Computed values

DFT (r2SCAN) gives Au₈GeAs₁₅ in P1 a density of 8.49 g/cm³, an energy above competing phases of 44 meV/atom, a cohesive energy of 3.10 eV/atom and a states at Fermi level of 0.26 per eV per atom.

DFT (r2SCAN) gives SrCu₂Al₂ in I4/mmm a density of 4.67 g/cm³, an energy above competing phases of 69 meV/atom, a cohesive energy of 3.60 eV/atom and a states at Fermi level of 0.49 per eV per atom.

r2SCAN+rVV10 predicts that BiAs in R3 has a density of 7.86 g/cm³, an energy above competing phases of 89 meV/atom, a cohesive energy of 2.76 eV/atom and a states at Fermi level of 0.14 per eV per atom.

r2SCAN+rVV10 gives BAsO3 in R3 a density of 3.33 g/cm³, an energy above competing phases of 83 meV/atom and a cohesive energy of 5.44 eV/atom.